Computed values

Crystal & Symmetry & Functional & Result \\
\hline
Gd$_{3}$Y$_{13}$O$_{24}$ & C2, monoclinic & DFT-r2SCAN & m$_{h}$* normal to the bc plane 4.8 m_e; hole mass along the b-axis 6.8 m_e; hole eff. mass (c direction) 11 m_e \\
Cr$_{3}$H$_{9}$S$_{2}$O$_{15}$ & P1, triclinic & r2SCAN+U+rVV10 & hole mass along an axis tilted 10° from [1$\bar{1}$0] 36 m_e; hole effective mass at 15 degrees from the direction perpendicular to the ab plane 41 m_e \\
Ac2AuP2O & C2/m & DFT-r2SCAN & hole mass along the b-axis 0.16 m_e; hole effective mass at 15° from the a axis 0.55 m_e; hole effective mass at 15 degrees from the direction perpendicular to the ab plane 3.6 m_e \\
Ca$_{2}$Co$_{2}$O$_{5}$ & P2/c, monoclinic & r2SCAN+U & hole mass along the b-axis 0.36 m_e; hole eff. mass (c direction) 0.47 m_e \\
Cs$_{4}$Cd$_{2}$PbSn & Amm2, orthorhombic & DFT-r2SCAN & hole mass along the b-axis 0.80 m_e; hole eff. mass (c direction) 2.0 m_e; m$_{h}$* along a 2.5 m_e \\
dithallium chromate & C2/m, monoclinic & DFT-r2SCAN & hole mass along an axis tilted 11° from [101] 1.1 m_e; hole mass along the b-axis 2.0 m_e; hole mass along an axis tilted 2° from [10$\bar{1}$] 3.0 m_e \\
K$_{2}$ThMo$_{3}$O$_{12}$ & C2/c, monoclinic & DFT-r2SCAN & hole eff. mass (c direction) 5.1 m_e; hole mass along the b-axis 11 m_e \\
Rb$_{2}$TlCaCl$_{5}$ & P4/mmm, tetragonal & r2SCAN+rVV10 & hole effective mass m$_{h}$* in the (001) plane 1.1 m_e; hole eff. mass (c direction) 1.6 m_e \\
CsSrMnCl$_{6}$ & C2, monoclinic & r2SCAN+U+rVV10 & hole mass along an axis tilted 20° from [10$\bar{1}$] 12 m_e; hole mass along the b-axis 27 m_e \\
Li5NbO5 & C2/m & DFT-r2SCAN & hole effective mass at 27 degrees from the direction perpendicular to the ab plane 1.3 m_e; hole mass along the b-axis 1.4 m_e; hole effective mass at 27° from the a axis 19 m_e \\
C$_{13}$H$_{11}$FO$_{4}$ & P$\bar{1}$, triclinic & r2SCAN+rVV10 & hole effective mass at 22° from the a axis 24 m_e \\
K3NaV2Cl9 & C2/m & r2SCAN+U+rVV10 & hole mass along an axis tilted 17° from [101] 3.4 m_e; hole mass along the b-axis 23 m_e \\
HgPoI & C2/m, monoclinic & r2SCAN+rVV10 & hole mass along the b-axis 0.14 m_e; m$_{h}$* along [101] 0.90 m_e; valence-band hole effective mass at an angle of 25° to c 4.7 m_e \\
Sr$_{2}$SeF$_{2}$ & I4/mmm, tetragonal & DFT-r2SCAN & hole effective mass m$_{h}$* in the (001) plane 0.61 m_e \\
LiCuPu2O2Se2 & P-4m2 & DFT-r2SCAN & hole effective mass m$_{h}$* in the (001) plane 5.5 m_e; hole eff. mass (c direction) 12 m_e \\
Ca$_{2}$SiSe$_{4}$ & Ama2, orthorhombic & r2SCAN+rVV10 & m$_{h}$* along a 0.70 m_e; hole mass along the b-axis 0.95 m_e; hole eff. mass (c direction) 2.8 m_e \\
Y2HgO4 & C2/m & DFT-r2SCAN & effective hole mass along a direction tilted 14° from the normal to the b–c plane 2.1 m_e; valence-band hole effective mass at an angle of 14° to c 3.9 m_e; hole mass along the b-axis 4.7 m_e \\
Na$_{3}$MnOS$_{3}$ & Cmc2$_{1}$, orthorhombic & DFT-r2SCAN & hole eff. mass (c direction) 6.5 m_e; hole mass along the b-axis 6.6 m_e; m$_{h}$* along a 9.8 m_e \\
Li4IrO5 & I4/m & DFT-r2SCAN & hole effective mass m$_{h}$* in the (001) plane 4.9 m_e \\
sodium nitrite & Imm2, orthorhombic & DFT-r2SCAN & hole mass along the b-axis 5.6 m_e; m$_{h}$* along a 15 m_e; hole eff. mass (c direction) 48 m_e \\
NaGeSbO5 & Pna21 & DFT-r2SCAN & hole eff. mass (c direction) 4.1 m_e; hole mass along the b-axis 49 m_e \\
Mg(NH$_{3}$)$_{2}$Br$_{2}$ & Pnma, orthorhombic & r2SCAN+rVV10 & hole eff. mass (c direction) 1.1 m_e; m$_{h}$* along a 2.0 m_e; hole mass along the b-axis 2.8 m_e \\
CaZn(CO3)2 & R-3 & DFT-r2SCAN & hole effective mass m$_{h}$* in the (001) plane 2.1 m_e; hole eff. mass (c direction) 6.4 m_e \\
HfZrSi$_{2}$O$_{8}$ & I$\bar{4}$m2, tetragonal & DFT-r2SCAN & hole effective mass m$_{h}$* in the (001) plane 1.9 m_e; hole eff. mass (c direction) 6.1 m_e \\
C$_{22}$H$_{36}$MnN$_{6}$O$_{12}$ & P$\bar{1}$, triclinic & r2SCAN+rVV10 & hole mass along the b-axis 11 m_e \\
LaCuMnSe$_{3}$ & P2$_{1}$/m, monoclinic & DFT-r2SCAN & hole mass along the b-axis 0.62 m_e; m$_{h}$* along a 6.3 m_e; hole effective mass perpendicular to the ab plane 37 m_e \\
Cs2UBr6Cl & #148 & r2SCAN+U & hole effective mass m$_{h}$* in the (001) plane 11 m_e; hole eff. mass (c direction) 18 m_e \\
Cs5SbO & Immm & r2SCAN+rVV10 & hole mass along the b-axis 0.35 m_e; m$_{h}$* along a 3.5 m_e; hole eff. mass (c direction) 12 m_e \\
Rb$_{2}$AcPuS$_{4}$ & P2/m, monoclinic & r2SCAN+rVV10 & hole mass along the b-axis 2.6 m_e; hole effective mass at 2° from the a axis 5.5 m_e; hole effective mass at 2 degrees from the direction perpendicular to the ab plane 30 m_e \\
SnV$_{3}$Br$_{8}$ & R$\bar{3}$m, rhombohedral & r2SCAN+U+rVV10 & hole eff. mass (c direction) 34 m_e \\
C$_{8}$H$_{16}$Au$_{2}$N$_{8}$Ni & C2/m, monoclinic & r2SCAN+rVV10 & hole mass along the b-axis 8.6 m_e; hole effective mass at 16 degrees from the direction perpendicular to the ab plane 14 m_e \\
MnGeF$_{4}$ & C2/c, monoclinic & r2SCAN+U & valence-band hole effective mass at an angle of 10° to c 1.9 m_e; effective hole mass along a direction tilted 10° from the normal to the b–c plane 25 m_e \\